First-principles data

amorphous InGaZnO4 with a low mass density of 5.53 g cm⁻³, Ga atom (bonded to 5 O at 1.83 to 2.06 Å), defect-free, quenched sample 6 by r²SCAN with semicore states (remark: such values missed their lab check; a learned potential made the glass) => ⁷¹Ga quadrupolar coupling constant C_Q -17.2 MHz